Computed values

formula & symmetry & functional & electron band mass [mₑ] \\
\hline
K$_4$NaO$_{12}$Pu$_3$ & Im-3m, no. 229 & DFT (r2SCAN) & 2.30 \\